DFT results

Within PBEsol on HSE06 geometries, Mg on Al's site next to Mg on Al's site in wurtzite AlN (P63mc) (charge -1, spin 1/2, about Cs symmetry, nucleus: N with 3 Al at 1.85 to 1.87 Å and 1 Mg at 2.06 Å, 3.12 Å from the atom with the most spin) is found to have a ¹⁴N Fermi contact hyperfine constant of 3.85 MHz, a ¹⁴N anisotropic hyperfine constant b (A∥ = a + 2b) of 5.62 MHz, a ¹⁴N nuclear quadrupole coupling constant of 0.57 MHz and an integrated spin magnetization in the atom's Voronoi volume of 0.114 electrons.